First-principles data

With r2SCAN, we obtain for rhombohedral potassium copper antimonide (K₃Cu₃Sb₂) (R3̄m) a G of 11 GPa and an E-modulus of 28 GPa.
With r2SCAN+U, we obtain for orthorhombic cobalt scandium oxide (CoSc₂O₄) (Pnma) a G of 61 GPa and an E-modulus of 149 GPa.
With r2SCAN+rVV10, we obtain for trigonal AlBeMgAgTe₄ (P3m1) a G of 17 GPa and an E-modulus of 45 GPa.
With r2SCAN, we obtain for orthorhombic TaPd₁₀Cu₄ intermetallic (Immm) a G of 61 GPa and an E-modulus of 164 GPa.
With r2SCAN+rVV10, we obtain for Sm4(HO2)(SeO4)4(OH)3 (P1) a G of 27 GPa and an E-modulus of 68 GPa.
Calculations on LiZn8GaSe2S8 (P21) with r2SCAN yield a G of 32 GPa and an E-modulus of 83 GPa.
With r2SCAN, we obtain for BaTi5O11 (P21/c) a G of 71 GPa and an E-modulus of 183 GPa.
With LDA, we obtain for monoclinic Tc₄GeAs₆Te (Pm) a G of 77 GPa and an E-modulus of 198 GPa.
With r2SCAN, we obtain for orthorhombic lanthanum hafnium oxide (La₂HfO₅) (Pnma) a G of 63 GPa and an E-modulus of 166 GPa.
With r2SCAN, we obtain for Ag15Pd2Ir15S32 (P2/m) a G of 28 GPa and an E-modulus of 78 GPa.
Calculations on rhombohedral VTi₂P₃O₁₄ (R3̄) with r2SCAN+U yield a G of 54 GPa and an E-modulus of 135 GPa.
Calculations on monoclinic potassium copper tungsten sulfide (K₃Cu₃W₂S₇) (P2₁) with r2SCAN yield a G of 11 GPa and an E-modulus of 28 GPa.
Calculations on trigonal Sc₂TiFe₅Co intermetallic (P3̄m1) with r2SCAN yield a G of 78 GPa and an E-modulus of 195 GPa.
With r2SCAN, we obtain for monoclinic Li₂Si₄O₉ (P2₁/c) a G of 40 GPa and an E-modulus of 99 GPa.
With r2SCAN, we obtain for Ba3In6Al6Si6O32F2 (P-1) a G of 37 GPa and an E-modulus of 97 GPa.
With r2SCAN, we obtain for orthorhombic TaNbIr intermetallic (Cmmm) a G of 120 GPa and an E-modulus of 311 GPa.
With r2SCAN+rVV10, we obtain for GeSi3 (R-3m) a G of 66 GPa and an E-modulus of 159 GPa.
With r2SCAN+rVV10, we obtain for BaCa2Ru2O7 (Cmc21) a G of 67 GPa and an E-modulus of 177 GPa.
With r2SCAN, we obtain for trigonal lithium scandium hafnium nitride (Li₇ScHf₂N₆) (P3̄1m) a G of 129 GPa and an E-modulus of 297 GPa.
Calculations on Sc2InGa2 (P4/mbm) with r2SCAN yield a G of 54 GPa and an E-modulus of 134 GPa.
Calculations on rhombohedral BiAlB₂O₆ (R3̄c) with r2SCAN yield a G of 60 GPa and an E-modulus of 162 GPa.
Calculations on cubic Sc₂CuIn intermetallic (Fm3̄m) with r2SCAN yield a G of 40 GPa and an E-modulus of 104 GPa.
With r2SCAN, we obtain for orthorhombic tungsten molybdenum carbide (WMoC) (Pca2₁) a G of 167 GPa and an E-modulus of 428 GPa.
With r2SCAN, we obtain for monoclinic manganese aluminum silicide (Mn₂Al₃Si) (C2) a G of 72 GPa and an E-modulus of 178 GPa.
Calculations on monoclinic HfSi₃S₈ (P2₁) with r2SCAN+rVV10 yield a G of 13 GPa and an E-modulus of 32 GPa.
With r2SCAN, we obtain for cubic Ru₂NbAl intermetallic (Fm3̄m) a G of 135 GPa and an E-modulus of 343 GPa.
Calculations on triclinic Sc₈CaSiS₁₀ (P1) with r2SCAN yield a G of 49 GPa and an E-modulus of 120 GPa.
Calculations on 27H-SiC with r2SCAN yield a G of 200 GPa and an E-modulus of 462 GPa. Experimentally, SiC (phase not stated) has a shear modulus of 168 GPa (298 K). Experimentally, SiC (α (6H), P63mc) has a Young's modulus of 450 GPa.
With r2SCAN+U+rVV10, we obtain for triclinic lead manganese oxide (PbMn₂O₅) (P1̄) a G of 39 GPa and an E-modulus of 101 GPa.
Calculations on orthorhombic nickel silicide (Ni₃Si₂) (Cmcm) with r2SCAN yield a G of 80 GPa and an E-modulus of 212 GPa. Experiment gives Ni3Si2 (Cmc21) a Young's modulus of 166.77 GPa.
With r2SCAN, we obtain for tetragonal Ni₅Ir₂Zn intermetallic (P4/mmm) a G of 94 GPa and an E-modulus of 248 GPa.
Calculations on Hf2N2Te (P-3m1) with r2SCAN yield a G of 78 GPa and an E-modulus of 199 GPa.